- Mg2Zn3S2SeTe2 (Cm, monoclinic): DFT-PBEsol effective mass of electrons 0.15 m_0
- Mg2SnGeP4 (I-4, tetragonal): DFT (LDA) (remark: doubtful) effective mass of electrons 0.48 m_0
- Ga4PAsSb2 (Pmm2, orthorhombic): DFT-r2SCAN effective mass of electrons 0.04 m_0
- YClBr2 (C2/m): TASK (remark: doubtful) effective mass of electrons 1.95 m_0
- Mg5OSe4 (I-4m2, tetragonal): r²SCAN+D3(BJ) effective mass of electrons 0.22 m_0
- RbAu3S2 (P-3m1, trigonal): DFT-PBEsol (remark: doubtful: two programs disagree under PBEsol) effective mass of electrons 0.42 m_0
- Fr2NaTlF6 (Fm-3m, cubic): r²SCAN+D4+SOC effective mass of electrons 0.66 m_0
- Ag2CdGeSe2S2 (P1, triclinic): rev-vdW-DF2 effective mass of electrons 0.08 m_0